Simulation summary

* Ti2In2N (space group R-3m): DFT-r2SCAN net magnetic moment μ 0.00 μB/atom
* tin(II) tetrachloroaluminate (Al2SnCl8) (space group No. 15): r²SCAN+rVV10 net magnetic moment μ 0.00 μB/atom
* Ti2HgN (space group P63/mmc): DFT-r2SCAN net magnetic moment μ 0.00 μB/atom
* AgAlSSe (space group No. 24): HSE06+D3 net magnetic moment μ 0.00 μB/atom
* As2Cu2Sr (space group No. 139): r²SCAN+rVV10 net magnetic moment μ 0.00 μB/atom
* Zr2CuAl5 (space group Pbam): DFT-r2SCAN net magnetic moment μ 0.00 μB/atom
* IrO5V (space group No. 62): r²SCAN+U (remark: the magnetic order is undecided) net magnetic moment μ 0.00 μB/atom
* AsCdP (space group No. 33): DFT-HSE06 net magnetic moment μ 0.00 μB/atom
* SrZnMn(PO4)2 (space group P-1): r²SCAN+U net magnetic moment μ 0.00 μB/atom
* Ga2GeMgN4 (space group No. 121): DFT-HSE06 net magnetic moment μ 0.00 μB/atom
* SrRh6Si4 (space group P-6m2): DFT-r2SCAN net magnetic moment μ 0.00 μB/atom
* Si2Ta3 (space group No. 127): DFT-r2SCAN net magnetic moment μ 0.00 μB/atom